missing O atom near the interface of amorphous Al2O3 with amorphous In3GaZn2O8, 4.2 Å into the amorphous In3GaZn2O8 from interface 2, at a site bonded to 3 In | hybrid DFT (HSE06) (remark: one site in one model; this method missed its lab check) | isotropic hyperfine coupling constant A_iso of the 115In nucleus with the most spin density, charge state +1: 3155.4 MHz
missing O atom near the interface of amorphous HfO2 with amorphous InGaZnO4, 2.7 Å into the amorphous InGaZnO4 from interface 1, at a site bonded to 1 Ga + 1 In + 1 Zn | hybrid DFT (HSE06) (remark: one site in one model; this method missed its lab check) | isotropic hyperfine coupling constant A_iso of the 115In nucleus with the most spin density, charge state +1: 5188.6 MHz
V_O + H near the interface of a-SiO2 on a-InGaZnO4 (model 2), 3.4 Å into the amorphous InGaZnO4 from interface 2 | hybrid DFT (HSE06) (remark: one site in one model; the passivant doesn't stay bonded at the defect; this method missed its lab check) | isotropic hyperfine coupling constant A_iso of the 115In nucleus with the most spin density, charge state +2: 5440.8 MHz